First-principles data

Task: estimate the transition-state theory on r²SCAN+rVV10 result for the reaction O-H* + RuO4 → O* and (RuO4·H)* on native-oxide model for ruthenium consisting of a disordered RuO2 layer on Ru(0001) with 3.8 OH per square nanometre (lateral cell area 1.57 nm², under 10 Pa of gas) (remark: this method missed its lab check on sticking probabilities; a structure isn't fully relaxed; includes a rearrangement of the surface; its electronic state is in doubt; one patch of a glass that a learned potential made; other bonds change too; with estimated vibrations).
Answer: log10(A / s⁻¹) for the reaction from the adsorbed state at 250 °C 13.0 and log10[k(250 °C)/s⁻¹] for the adsorbed precursor state reacting 4.6

Task: estimate the PBE0-D3(BJ) on r²SCAN+rVV10 geometries result for one H2O molecule in fluorosilicate glass (SiOF) with 7% F (modelled as Si36F8O68) (at one cell's lowest site, centred 2.63 Å from the nearest atom of the undisturbed glass, closest contact H to O 2.01 Å) (remark: not checked against measurements; the glass is a bond-switching model).
Answer: binding energy of the dissolved species in the host (free gas as zero, negative if bound) -0.44 eV

Q: What does a mean-field microkinetic model on r²SCAN+rVV10//rev-vdW-DF2 (worse than guessing on published processes) give for plasma-free ALD of Ir metal on Ir(111) by successive pulses of IrH(CO)4, O2 and CH3OH (doses: 10 Pa for 2 s then 100 Pa for 10 s then 100 Pa for 10 s, with 5 s purges) (remark: this model missed its lab check; the model has no sink for the precursor's carbon, so any that stays limits growth)?
A: The minimum ALD-window substrate temperature (50–400 °C scanned) is 50 °C.

Q: What does ωB97M-V//PBE0-D3(BJ) give for the gas-phase reaction Ir(hfac)(C2H4)2 → Ir(hfac)(C2H4) + C2H4 (hfac: hexafluoroacetylacetonato) (remark: not checked against measurements)?
A: The BDE at 298 K is 228.6 kJ/mol, the ΔG_r at 298 K and 1 bar is 174 kJ/mol, the ΔG_r at 500 K and 1 bar is 136 kJ/mol and the ΔG_r at 700 K and 1 bar is 99 kJ/mol.

Task: estimate the PBEsol result for HfRe2 in P63/mmc, no. 194 (r2SCAN-optimized geometry).
Answer: v_F (Fermi-surface average) 4.05 ×10⁵ m/s

Q: What does PBEsol give for a 3-atom Ru cluster on hydroxylated α-Al2O3(0001), with 15.3 bridging OH per nm² (lowest form found, unreacted with the surface) (remark: the same calculation in r2SCAN+rVV10 missed its lab check)?
A: The formation energy per atom relative to the bulk metal is 4.31 eV and the per-atom atomization energy of the supported cluster, to free atoms and the bare surface is 3.46 eV.

Task: estimate the PBEsol result for the band of the bend of SiH bonded to three Si (the higher in wavenumber of 2 such; 2 modes per cell) at the reacting site after the step Si2H6(g) → SiH3* + SiH3* (at two bonded surface atoms (bare Ge and bare Ge)) on otherwise H-covered Si(110) (1.3 nm² cell) (remark: not checked against measurements; the product may have lower forms; rough, from few k-points).
Answer: in-plane IR intensity per cell (x + y) 570 km/mol

Task: estimate the B2GP-PLYP-D3(BJ)//ωB97X-D3(BJ) result for the gas-phase EI fragmentation SiF(OSiH3) + e⁻ → [SiH3O]⁺ (rearrangement ion) + SiF + 2e⁻ (remark: not checked against measurements).
Answer: thermochemical reaction threshold ΔE(0 K) 11.82 eV